DFT results

strontium pyrophosphate (C2/m); DFT-PBEsol; direction-averaged hole mass mh (harmonic mean) 2.675 m_e; G_VRH 25.50 GPa; Young's modulus E in the Hill approximation 69.29 GPa; isotropic Poisson ratio (VRH) 0.359; polycrystalline P-wave velocity 5.674 km s⁻¹; polycrystalline transverse sound velocity 2.664 km s⁻¹
Ba3RaF8 (Pm-3m); HISS; direction-averaged hole mass mh (harmonic mean) 2.705 m_e; G_VRH 26.05 GPa; Young's modulus E in the Hill approximation 68.21 GPa; Γ-point frequency of the computational cell's topmost phonon branch 323.9 cm⁻¹; energy relative to the composition-weighted average of RaF2 and BaF2 in their Fm-3m forms 2.499 meV atom⁻¹; isotropic Poisson ratio (VRH) 0.309
CsRbBr2F2 (Cmcm); HLE17 (remark: doubtful); direction-averaged hole mass mh (harmonic mean) 3.810 m_e
Tl2ZnF4 (I4/mmm); DFT (LDA); direction-averaged hole mass mh (harmonic mean) 1.555 m_e
chalcopyrite BeCN2 (I-42d); DFT-PBEsol; direction-averaged hole mass mh (harmonic mean) 0.584 m_e
Rb2SrSnTe4 (I-42m); DFT-PBEsol (remark: doubtful); direction-averaged hole mass mh (harmonic mean) 1.319 m_e
AsP5 (Cm); DFT (LDA) (remark: doubtful: the gap is so narrow that the bands may be inverted); direction-averaged hole mass mh (harmonic mean) 0.352 m_e
HfSn2S4Se2 (C2/m), freestanding sheet, 3 layers; BEEF-vdW; direction-averaged hole mass mh (harmonic mean) 0.251 m_e
Mg2ZnCdSSe3 (Cm); WC; direction-averaged hole mass mh (harmonic mean) 0.411 m_e
Te2As2S (R-3m), freestanding sheet, 1 layer; r2SCAN+D3(BJ); direction-averaged hole mass mh (harmonic mean) 0.378 m_e
Ca4Zn2Cd2AsP3 (Pm); DFT-r2SCAN (remark: doubtful); direction-averaged hole mass mh (harmonic mean) 0.798 m_e
TaVSe5 (Pmn21); r2SCAN+D3(BJ); direction-averaged hole mass mh (harmonic mean) 0.747 m_e; energy relative to the composition-weighted average of V2Se5 and Ta2Se5 in their Pmmn forms 6.545 meV atom⁻¹
Bi3PS3 (P21/m); mTASK (remark: doubtful); direction-averaged hole mass mh (harmonic mean) 0.125 m_e
Rb4SSe (P4/mmm); r2SCAN+D3(BJ) (remark: doubtful); direction-averaged hole mass mh (harmonic mean) 2.800 m_e
Sn3SiS6 (R3); rev-vdW-DF2; direction-averaged hole mass mh (harmonic mean) 0.913 m_e; energy relative to the composition-weighted average of Si2S3 and Sn2S3 in their R-3 forms -43.55 meV atom⁻¹
InAl4N4Sb (I-4); mBEEF; direction-averaged hole mass mh (harmonic mean) 1.622 m_e
Zn2AlIn3Si2N8 (C2); DFT-PBEsol (remark: doubtful: it relaxed to a cell whose proportions differ from the given one's by over 8%); direction-averaged hole mass mh (harmonic mean) 0.584 m_e; energy relative to the composition-weighted average of ZnAl2SiN4 and ZnIn2SiN4 in their I-42m forms 12.56 meV atom⁻¹
Sc2AlNbO7 (Cm); r2SCAN+rVV10 (remark: doubtful); direction-averaged hole mass mh (harmonic mean) 3.556 m_e
Cu2CdGeS3Se (Cm); mBEEF; direction-averaged hole mass mh (harmonic mean) 0.410 m_e
Zn4Te3Se (I4mm); r2SCAN+rVV10+SOC; direction-averaged hole mass mh (harmonic mean) 0.290 m_e; energy relative to the composition-weighted average of ZnTe and ZnSe in their P4/nmm forms 5.997 meV atom⁻¹
Bi2As2Se3O4 (Amm2); DFT-r2SCAN (remark: doubtful: the gap is so narrow that the bands may be inverted); direction-averaged hole mass mh (harmonic mean) 0.361 m_e
SrAlGaS4 (I222); SCAN (remark: doubtful); direction-averaged hole mass mh (harmonic mean) 0.892 m_e
AuAlClBr3 (P1); TASK; direction-averaged hole mass mh (harmonic mean) 1.241 m_e
ilmenite-type magnesium metagermanate (R-3); SCAN; direction-averaged hole mass mh (harmonic mean) 1.932 m_e
Al4GaP2As3 (Cm); DFT-r2SCAN; direction-averaged hole mass mh (harmonic mean) 0.369 m_e; energy relative to the composition-weighted average of Al5P2As3 and Ga5P2As3 in their Imm2 forms 0.33 meV atom⁻¹
In3Al2GaP6 (Cm); vdW-DF-C09; direction-averaged hole mass mh (harmonic mean) 0.231 m_e
Li2AgPSe4 (I-42m); PBEsol+D3(BJ); direction-averaged hole mass mh (harmonic mean) 0.889 m_e; Γ-point frequency of the computational cell's topmost phonon branch 431.4 cm⁻¹; median of the optical transition energies 4.389 eV
CsKMg2As2 (P4mm); DFT-HSE06; direction-averaged hole mass mh (harmonic mean) 0.606 m_e; G_VRH 14.60 GPa; Young's modulus E in the Hill approximation 35.14 GPa; elastic tensor component C11 63.17 GPa; elastic tensor component C12 6.65 GPa; elastic tensor component C13 10.80 GPa
CuC4N2H4Cl2 (C2/m); rVV10 (remark: doubtful); direction-averaged hole mass mh (harmonic mean) 1.931 m_e
indium(III) sulfide (Pbam), freestanding sheet, 1 layer; DFT (LDA); direction-averaged hole mass mh (harmonic mean) 0.615 m_e
LuHOSe (P21/m); DFT-PBEsol (remark: doubtful); direction-averaged hole mass mh (harmonic mean) 0.715 m_e
Mg2Cd2Te3Se (C2); DFT-PBEsol; direction-averaged hole mass mh (harmonic mean) 0.297 m_e; G_VRH 13.20 GPa; Young's modulus E in the Hill approximation 35.73 GPa; Γ-point frequency of the computational cell's topmost phonon branch 272.1 cm⁻¹; energy relative to the composition-weighted average of MgCdSe2 and MgCdTe2 in their I-42d forms 6.589 meV atom⁻¹; isotropic Poisson ratio (VRH) 0.354